When the initial uptake of MoO2Br2 with no inhibitor on bare Mo(110) vs. a-Ta2O5 (4.7 OH/nm²) (precursor at 10 Pa) is calculated with transition-state theory on rev-vdW-DF2//r²SCAN+rVV10 (no better than guessing on published processes) (remark: this method missed its lab check on sticking probabilities; first steps on ideal surfaces, not a film's selectivity; one patch of a glass that a learned potential made; the slab has a lower form; this approach missed its lab check on selectivity; uptake on Mo(110) may be too high), the log10 of the relative uptake rate on Mo(110) versus Ta2O5 at 250 °C is 0.0 and the log10 of the relative uptake rate on Mo(110) versus Ta2O5 at 400 °C is 0.4.